Computed values

trigonal InGaAsBi (P3m1, #156) (at the lattice parameters of InGaPBi) was studied in DFT (r2SCAN), where its average nearest-neighbor distance equals 2.543 Å and its ⟨d⟩ from the As site to its 4 NNs equals 2.582 Å.
Within N12, Zr2VSi2Ge (Cmmm) is found to have a ΔHf of -0.62 eV atom⁻¹.
ZrGa2Al (I-4m2) was studied in DFT (r2SCAN), where its ΔHf equals -0.53 eV atom⁻¹.
tetragonal MgCu2SiSe4 (I-42m, #121) was studied in DFT (LDA), where its harmonic mean of the directional hole effective masses equals 0.281 m_0.
Li5Cd4 (P-3m1) (on the lattice of Li5In4) was studied in DFT (r2SCAN), where its calculated band gap equals 0.00 eV.
trigonal SrBeAsH (P3m1, #156) was studied in hybrid DFT (HSE06), where its average volume per atom equals 16.2 Å³ per atom.
cubic CdSnF6 (Fm-3m, #225) (at the lattice parameters of CaSnF6) was studied in r2SCAN0, where its calculated band gap equals 7.24 eV.
orthorhombic Ca2ThS4 (Cmmm, #65) (-4.5% strain along the [001] axis, no transverse cell relaxation) was studied in DFT (LDA), where its strain-induced change in total energy equals 18.97 meV per atom and its stress along the uniaxial loading direction (positive for tension) equals -5.281 GPa.
Within DFT (PBEsol), NaCl-type BaO is found to have an average volume per atom of 20.7 Å³ per atom.
Within DFT (r2SCAN), tetragonal Al2BAs3 (I-4m2, #119) (at the lattice parameters of Al2BP3) is found to have a lowest ω_opt(Γ) (< 0 if imaginary) of 67.92 cm-1.
tetragonal MgYLa2O (P4/mmm, #123) was studied in DFT (r2SCAN), where its ΔHf equals -1.31 eV atom⁻¹.
Within LAK, NaCl-type BaTe is found to have a calculated band gap of 2.11 eV.